Computed values

formula  space group  method  bulk modulus K [GPa]
BiMgNa  #166  PET-MAD-S 1.6 (machine-learned potential)  28
ZnSc2GeN4  I-4  GGA-PBEsol  159
Al$_{2}$CTe  #122  GGA-PBEsol  94
Ir$_{5}$V$_{3}$  #38  MACE-MPA-0 (machine-learned potential)  293
Ba3TiSn2O9  P-3m1  GGA-PBEsol  161
Ga$_{5}$ZnZr$_{2}$  #65  r²SCAN  107
SrMg2Sn2  I4/mmm  HSE  42
P2Se3  P-3m1  LDA  48
Ag$_{3}$CsK$_{2}$Sb$_{2}$  #166  PET-OMat-S+D3(BJ) (machine-learned potential)  20
Cu$_{2}$InMg$_{3}$  #123  GGA-PBEsol  61
In$_{5}$N$_{4}$P  #160  GFN1-xTB (tight binding)  70
AgAlLiSc  #216  LDA  90